First-principles data

formula & space group & case & measured & method & remark & result \\
\hline
monoclinic ordered Si$_{0.75}$Ge$_{0.25}$C & Cm & Cm ordering, 38% unlike pairs & - & r2SCAN & - & crystal density 3.971 g/cm3; mean nearest-neighbour distance 1.892 Å; cell length a 21.11 Å; lattice parameter b 3.115 Å; c-axis length 5.393 Å; conventional-cell β 104.8 ° \\
Nb2PtCo3 & R-3m & +2% uniaxial strain along [1-100], other dimensions held & - & MS1 & - & DOS near E$_{F}$ (about ±0.2 eV) 1.208 states/eV per atom \\
trigonal ordered Ba$_{0.5}$Ca$_{0.5}$AgAs & P$\bar{3}$m1 & under uniaxial strain of -1.5% in the [11$\bar{2}$0] direction & - & HSE06 & - & volume 24.8 Å³/atom \\
orthorhombic ordered Hf$_{2}$Fe$_{2}$CuRhAl$_{0.5}$In$_{1.5}$ & Fmm2 & - & - & PET-OMat-S (machine-learned potential) & not the ground state & polycrystalline shear modulus in the Voigt-Reuss-Hill approximation 66.61 GPa; Young's modulus E in the Hill approximation 173.2 GPa; Poisson's ratio ν$_{H}$ in the Hill approximation 0.300; polycrystalline longitudinal sound velocity 4.627 km s⁻¹; transverse elastic wave velocity in the polycrystal 2.472 km s⁻¹; Debye temperature from elastic constants 328.8 K \\
Rb2NaCoH6 & P-3m1 & +1.2% shear strain between [0001] and [1-100] & - & AM05 & - & computed E$_{g}$^dir 1.909 eV \\
Y3BiO7 & Cmcm & - & - & r2SCAN & - & E$_{form}$ -3.04 eV atom⁻¹ \\
tetragonal MgBeGe$_{2}$P$_{4}$ & I$\bar{4}$ & lattice parameters set to MgBeSi$_{2}$P$_{4}$ values & - & r2SCAN & - & mean nearest-neighbour distance 2.239 Å; mean distance d$_{avg}$ of the 4 nearest atoms from the Ge site 2.304 Å \\
rhombohedral NaFeF$_{6}$ (sodium iron fluoride) & R$\bar{3}$ & - & - & PET-OMat-S (machine-learned potential) & without LO-TO splitting & highest Γ-point phonon frequency 613 1/cm \\
cubic Ba$_{4}$As$_{2}$S & Fd$\bar{3}$m & - & - & WC & doubtful: it includes the strain energy of another functional's geometry & E$_{form}$ -1.29 eV atom⁻¹ \\
BaAl2V2O8 & P-3 & on the lattice of BaAl2Zr2O8 & - & PBEsol & - & maximum atom-resolved spin moment 0.926 μ_B \\
tetragonal Ba$_{2}$TiSnO$_{6}$ (barium titanium tin oxide) & P4/mmm & - & - & LDA & - & volume 13.0 Å³/atom \\
monoclinic ordered Mg$_{0.25}$Hg$_{0.25}$Zn$_{0.5}$Te$_{0.25}$Se$_{0.75}$ & Cm & biaxially strained by +1.5% in the (001) plane & - & HSE06 & - & volume 27.1 Å³/atom \\
tetragonal Ca$_{4}$Ti$_{3}$O$_{10}$ (calcium titanium oxide) & I4/mmm & P = 10 GPa & - & r2SCAN & - & conduction-band effective mass 0.61 mₑ \\
cubic Ir-Al compound IrAl & P2$_{1}$3 & - & - & PET-OMat-S (machine-learned potential) & - & volume 14.3 Å³/atom \\
MgHfPb2O6 & F-43m & - & - & AM05 & - & conduction-band effective mass 0.38 mₑ \\
cubic Mn-Ir-Pt-Sn compound Mn$_{4}$Ir$_{3}$PtSn$_{4}$ & P$\bar{4}$3m & UUDD spin arrangement & - & PBEsol & doubtful & relative total energy (ferromagnetic start = 0) -84.04 meV per Mn atom \\
tetragonal Nb$_{3}$Ge$_{2}$ (niobium germanide) & P4/mbm & - & - & PET-OMat-S (machine-learned potential) & - & incompressibility 174 GPa \\
orthorhombic-II HfO$_{2}$ & - & under uniaxial strain of -1% in the [010] direction & unstrained HfO2 (monoclinic, P21/c): band gap 5.7 eV & r2SCAN & - & computed E$_{g}$ 3.82 eV \\
triclinic AlPSSe$_{3}$ & P1 & - & - & HSE06 & - & volume 26.1 Å³/atom \\
orthorhombic Mn-Fe-Al compound MnFe$_{14}$Al & Cmmm & under uniaxial strain of +0.5% in the [001] direction & - & MACE-MPA-0 (machine-learned potential) & - & volume 11.8 Å³/atom \\
Rb2Al2As2O & C2/m & - & - & PBEsol+D3(BJ) & - & volume 22.5 Å³/atom \\
hexagonal CaPtS$_{3}$ (calcium platinum sulfide) & P6$_{3}$/mmc & - & - & r2SCAN & - & E$_{form}$ -0.89 eV atom⁻¹ \\
tetragonal Zr-Au compound Zr$_{5}$Au$_{3}$ & P4/mmm & - & - & r2SCAN & - & incompressibility 130 GPa \\
LaCuGe & P63/mmc & - & - & PET-OMat-S (machine-learned potential) & - & E$_{form}$ -0.67 eV atom⁻¹ \\
monoclinic CuHg$_{2}$InS$_{4}$ (copper mercury indium sulfide) & Cm & biaxially strained by -3.6% in the (100) plane & - & HSE06 & - & computed E$_{g}$^dir 0.605 eV \\
trigonal Fe-Mn compound Fe$_{2}$Mn & P$\bar{3}$m1 & - & - & MACE-MPA-0 (machine-learned potential) & without LO-TO splitting & highest Γ-point phonon frequency 228 1/cm \\
KBi2NbO6 & R3 & - & - & MACE-MPA-0 (machine-learned potential) & - & volume 16.7 Å³/atom \\
tetragonal Ta-Au compound Ta$_{4}$Au & I4/m & - & - & PBEsol & - & min. optical phonon freq. at Γ (imag. as negative) 100.9 1/cm \\
Ca4Hf3O10 & I4/mmm & - & - & HSE06 & - & computed E$_{g}$ 5.12 eV \\
monoclinic TiAsO$_{4}$F & C2/m & lattice parameters set to HfAsO$_{4}$F values & - & PBEsol & - & computed E$_{g}$^dir 2.795 eV \\
tetragonal ordered Hf$_{0.5}$Zr$_{0.5}$O$_{2}$ & I4$_{1}$/a & - & - & r2SCAN & - & volume 11.1 Å³/atom \\
tetragonal Be$_{2}$Cd$_{3}$SSe$_{4}$ & I$\bar{4}$m2 & biaxially strained by +1.5% in the (001) plane & - & r2SCAN & - & harmonic average of the effective mass of holes over crystal directions 0.361 mₑ; energy relative to the unstrained structure 2.127 meV atom⁻¹; mean in-plane stress (negative in compression) 1.046 GPa \\